| Compound | Symmetry | System | Method | Result |
|---|---|---|---|---|
| Ca2Cu2Cr2TeS5 | Pm | - | HSEsol | magnetization M 0.5 μB/atom |
| Lu3Bi3Al2N | Fmm2 | - | HSE06 | mean atomic volume 26 Å3/atom |
| C2H4Bi4 | Cc | - | r2SCAN+D3(BJ) | formation enthalpy 0.3 eV/atom |
| W3MoGe2Si6 | Pm, No. 6 | +3% uniaxial strain along [010], other dimensions held | MACE-MPA-0 (machine-learned potential) | energy relative to the unstrained structure 19.87 meV atom⁻¹; uniaxial stress σ (positive in tension) 14.66 GPa |
| CaNi2Al | P4/mmm | - | WC | calculated bandgap 0.0 eV |
| Mo2AlN | P63/mmc, No. 194 | on the lattice of Mo2CrN | HSE06 | calculated bandgap 0.0 eV |
| C20H20F6O4PS12 | P-1, No. 2 | - | vdW-DF2 | DOS near E_F (about ±0.4 eV) 0.074 states/eV per atom |
| BaSiH6 | Fm-3m, No. 225 | - | PBEsol | lowest optical phonon frequency at Γ (imaginary shown as negative) -253.8 cm-1; ε_∞ (isotropic average) 3.204; long-wavelength index of refraction (isotropic average) 1.790; linear birefringence (e-ray index minus o-ray index) 0.000 |